Simulation summary

Task: estimate the PBEsol result for Pt4Cu3 [#139].
Answer: density of states N(E) averaged over approximately E_F ± 0.2 eV 1.047 states/eV per atom, G_Hill 75.56 GPa, Hill-averaged Young's modulus 204.6 GPa, C11 371.2 GPa, C12 154.5 GPa and C13 202.7 GPa

Task: estimate the vdW-DF2 result for the (100) surface plane of MgAuZn2 [#139] (4.0 Å slab) (remark: doubtful).
Answer: density of states N(E) averaged over approximately E_F ± 0.2 eV 0.289 states/eV per atom